intermetallic MnPd₅Zn₂ (space group I4/mmm, no. 139) / r2SCAN meta-GGA / ⟨q_Bader⟩(Mn) 0.95 e / ⟨q_Bader⟩(Pd) -0.39 e / ⟨q_Bader⟩(Zn) 0.49 e